At the mBEEF level, Fe4As5O13 (P-1) (remark: not the ground state) shows a largest atomic spin magnetic moment of 4.131 Bohr magnetons. According to rVV10, CrIBr2 (C2) (collinear AFM, moments changing sign from one (100) plane to the next) has a largest atomic spin magnetic moment of 2.861 Bohr magnetons and an energy relative to the FM-initialized state of 11.42 meV per Cr atom. According to HSE06 hybrid DFT, Cs2NaVI6 (P-3m1) (+4.5% shear strain between [1-100] and [0001]) has a largest atomic spin magnetic moment of 1.996 Bohr magnetons. According to r2SCAN+rVV10, Cs2InCrCl6 (cesium indium chromium chloride) (Fm-3m) (remark: not the ground state) has a largest atomic spin magnetic moment of 2.986 Bohr magnetons.